Computed values

a (010)-oriented orthorhombic SrTh(BO<sub>3</sub>)<sub>2</sub> surface (No. 31) (against: GaN) was studied in band alignment (HSE06, as a correction to r²SCAN) (remark: about 2.1 eV more on a face of like energy), where its HSE06 VBO for holes coming from GaN equals -2.15 eV and its limiting band-offset barrier for carriers from GaN at the most stable face (HSE06) equals -2.15 eV.